First-principles data

Q: What does rVV10 give for neutral V(W) (site 1 of 2) in tungsten titanium molybdenum telluride W2TiMoTe8 (Pmm2, #25) (24 atoms/cell)?
A: The average DOS within approximately ±0.4 eV of the Fermi level is 0.740 states/eV per atom.

Q: What does BLYP give for Mo(Nb) in niobium telluride Nb3Te4 (P63/m, #176) (substitution level 1/12)?
A: The average DOS within approximately ±0.4 eV of the Fermi level is 0.454 states/eV per atom.

Q: What does PET-MAD-S 1.6 (machine-learned potential) give for the Ag-Pd-Sn compound Ag4PdSn (C2, #5)?
A: The GH is 25.62 GPa, the VRH Young's modulus is 70.58 GPa, the ω_max(Γ) of the simulation cell is 167.3 cm-1, the Pd5Sn–Ag5Sn mixing energy (R32 endmembers as reference) is -6.060 meV atom⁻¹, the ν (Hill average) is 0.378 and the polycrystalline longitudinal sound velocity is 3.563 km s⁻¹.

Q: What does r2SCAN+D3(BJ) give for the (1 0 0) facet of rubidium copper gold chloride Rb2CuAuCl6 (I4/mmm, #139) (d_slab = 3.5 Å)?
A: The ionization potential (IP) is 5.55 eV.

Task: estimate the r2SCAN result for the Ta-Nb-W-Al compound Ta2NbW3Al2 (C2, #5).
Answer: average DOS within approximately ±0.4 eV of the Fermi level 0.860 states/eV per atom and Ta3W3Al2–Nb3W3Al2 mixing energy (R32 endmembers as reference) -0.137 meV atom⁻¹

Q: What does PET-MAD-S 1.6 (machine-learned potential) give for the Ti-V-Sn compound TiVSn (I4/mmm, #139)?
A: The GH is 44.66 GPa, the VRH Young's modulus is 118.2 GPa, the C11 is 126.7 GPa, the C12 is 108.8 GPa, the C13 is 78.64 GPa and the C33 is 230.2 GPa.

Q: What does MACE-MPA-0 (machine-learned potential) give for the (0 1 0) facet of hafnium niobium molybdenum carbide HfNb2MoC4 (C2/m, #12) (d_slab = 6.3 Å)?
A: The surface formation energy is 2.53 J m-2.

Q: What does PBEsol give for the (0 0 1) facet of Au-In compound AuIn3 (Pmmn, #59) (d_slab = 18.1 Å)?
A: The surface formation energy is 0.51 J m-2.

Task: estimate the HSE06 result for Ba2PN3 (P-1, #2).
Answer: theoretical maximum gap around the Fermi energy 2.933 eV and theoretical energy of the lowest unoccupied state relative to the highest occupied state 2.933 eV

Task: estimate the r2SCAN result for the (001) surface of SrMgGe (Pnma) (16.9 Å film).
Answer: conduction band minimum below the vacuum level 2.06 eV

Q: What does LDA give for BC2V6 (R-3, #148)?
A: The average DOS within approximately ±0.4 eV of the Fermi level is 0.772 states/eV per atom.

Task: estimate the MS-B86bl result for the Y-Rh-Pt compound Y5Rh2Pt (Fmmm, #69).
Answer: average DOS within approximately ±0.4 eV of the Fermi level 0.799 states/eV per atom

Task: estimate the r2SCAN result for the (11-20) facet of tungsten diboride (WB2) (R-3m, #166) (d_slab = 7.5 Å).
Answer: average DOS within approximately ±0.2 eV of the Fermi level 0.429 states/eV per atom

Q: What does HSE03 give for neutral V(As) (site 1 of 4) in indium gallium arsenide InGaAs2 (R3, #146) (32 atoms/cell) (remark: doubtful)?
A: The net spin magnetic moment per cell is 0.250 μ_B and the maximum local spin moment is 0.019 μ_B.

Task: estimate the r2SCAN result for neutral V(Ag) (6-fold site) in silver lead oxide Ag5Pb2O6 (P-31m, #162) (26-atom simulation cell, with respect to the elemental phases).
Answer: defect formation energy 0.54 eV

Task: estimate the HSE06 result for a neutral Li interstitial in InGa3Al2As6 (P1) (36-atom cell, from the pure elements) (remark: doubtful: it includes the strain energy of another functional's geometry).
Answer: defect formation energy 0.67 eV

Task: estimate the r2SCAN result for Ta3W2Mo2 (P-1).
Answer: enthalpy of formation -0.09 eV atom⁻¹

Q: What does HISS give for the (1 0 0) facet of scandium cobalt iron germanide ScCoFeGe2 (I-4m2, #119) (d_slab = 3.9 Å) (remark: doubtful)?
A: The work function is 4.46 eV.

Task: estimate the HSE06 result for Y(Sr) in Sr-Ca compound SrCa7 (Fm-3m, #225) (substitution level 1/4).
Answer: average DOS within approximately ±0.4 eV of the Fermi level 0.939 states/eV per atom

Task: estimate the r2SCAN result for Au(Pt) in Fe-Pt-Pd-Ni compound FePtPdNi5 (Amm2, #38) (substitution level 1/4).
Answer: average DOS within approximately ±0.4 eV of the Fermi level 0.903 states/eV per atom, net spin magnetic moment per cell 30.13 μ_B and maximum local spin moment 3.285 μ_B

Q: What does TM give for the (010) surface of TlCNS (Pbcm) (6.7 Å film)?
A: The theoretical energy band gap is 2.44 eV.

Q: What does HSE06 give for the (1 0 0) facet of calcium titanium nitride CaTiN2 (Pmmn, #59) (d_slab = 3.6 Å)?
A: The conduction band minimum below the vacuum level is 1.35 eV.

Q: What does HSE06 give for the (1 0 0) facet of trititanium aluminide (Ti3Al) (I4/mmm, #139) (d_slab = 5.9 Å) (remark: doubtful: it includes the strain energy of another functional's geometry)?
A: The surface formation energy is 1.98 J m-2.

Q: What does r2SCAN+rVV10 give for the Ta-Ru-Fe-Al compound TaRuFeAl (F-43m, #216)?
A: The theoretical maximum gap around the Fermi energy is 0.481 eV and the theoretical energy of the lowest unoccupied state relative to the highest occupied state is 0.481 eV.

Task: estimate the HISS result for the (10-10) facet of La-Rh-Ni-Sn compound La3RhNi2Sn3 (P-62m, #189) (d_slab = 19.2 Å) (remark: doubtful: it includes the strain energy of another functional's geometry).
Answer: surface formation energy 1.16 J m-2

Task: estimate the optB86b-vdW result for the (0 1 0) facet of Mg-La-Pt compound Mg2LaPt (Cmcm, #63) (d_slab = 15.5 Å).
Answer: work function 2.88 eV

Task: estimate the PBEsol result for the rubidium platinum arsenide Rb4PtAs2 (R-3m, #166).
Answer: average DOS within approximately ±0.4 eV of the Fermi level 0.679 states/eV per atom

Task: estimate the HSE06 result for the Nb-Rh-Au compound Nb6RhAu (Pm-3, #200).
Answer: average DOS within approximately ±0.4 eV of the Fermi level 0.747 states/eV per atom

Task: estimate the PBEsol result for the (1 0 1) facet of La-Zn compound La3Zn2 (I4/mmm, #139) (d_slab = 11.0 Å).
Answer: average DOS within approximately ±0.2 eV of the Fermi level 1.200 states/eV per atom

Task: estimate the PBEsol result for the Ti-Mn-Rh compound Ti5MnRh6 (P2/m, #10).
Answer: average DOS within approximately ±0.4 eV of the Fermi level 0.925 states/eV per atom, spin polarization around the Fermi energy -11.79 % and maximum local spin moment 3.533 μ_B

Q: What does HSEsol give for the (1 0 0) facet of strontium iridium oxide Sr2IrO3 (Immm, #71) (d_slab = 7.3 Å) (remark: doubtful: it includes the strain energy of another functional's geometry)?
A: The surface formation energy is 1.18 J m-2.

Q: What does HSE06+D3 give for a nanosheet of SnMgSi2O6 (R3, #146) (3 layers thick) (remark: doubtful)?
A: The conduction band minimum below the vacuum level is 0.72 eV.